Computed values

Pb3SnTe4 (Pm-3m)
functional: HSE06
remark: without spin-orbit coupling
calculated band gap: 0.4 eV

Ga4TiO8 (C2/m, monoclinic), temperature: 300, grain: 20
functional: Boltzmann equation in PET-MAD, on a structure that the potential relaxed and DFT didn't
proportion of lattice thermal conductivity due to interband phonon tunnelling at 300 K (Boltzmann transport, machine-learned interatomic potential): 7.81 %
4-phonon scattering normalised by total scattering for heat-transporting modes at 300 K (phonon Boltzmann equation, MLFF): 9.5 %
cutoff MFP giving half of the total lattice thermal conductivity at 300 K by the BTE with a machine-learned force field: 19.2 nm
a-axis lattice thermal conductivity at 300 K (BTE, machine-learned potential): 3.88 W m⁻¹ K⁻¹
MLIP-based phonon thermal conductivity in the b direction at 300 K from Boltzmann transport theory: 13.54 W m⁻¹ K⁻¹
lattice thermal conductivity κL in the c direction at 300 K from the phonon BTE with a machine learning interatomic potential: 4.83 W m⁻¹ K⁻¹

Cu2ZrSe3 (C2/m, monoclinic)
functional: r2SCAN+rVV10
shear modulus G: 26 GPa
Young's modulus of elasticity: 67 GPa

Ag2HgSiSe3S (Pmn21)
functional: r²SCAN
electronic part of the relative permittivity at the r²SCAN level: 7.78

LaV3O9 (P21/m, monoclinic)
functional: r²SCAN
net spin moment: 0.0 μB/atom

Ga2Al2Sb2O9 (Pbam, orthorhombic)
functional: r2SCAN+U
atomic volume: 12 Å³ per atom

Na3Mg2SbO6 (C2/m, monoclinic)
functional: r2SCAN+rVV10
energy of the next band above the CBM at the same k-point, relative to the CBM: 3.93 eV
minimum splitting between the top two valence bands near the VBM: 0.01 eV
mh* along the lightest direction: 4.08 m0
mh* along the heaviest direction: 8.58 m0
splitting between the spin-up and spin-down valence band maxima: 0.00 eV
splitting between the top two valence bands at the VBM: 0.25 eV

FeTiO3 (P-1)
functional: r2SCAN+U
shear modulus G: 67 GPa
Young's modulus of elasticity: 178 GPa